PET-OMat-S (machine-learned potential) predicts that CeCoSb2 [P4/nmm] has a V/N of 22.8 Å³ per atom.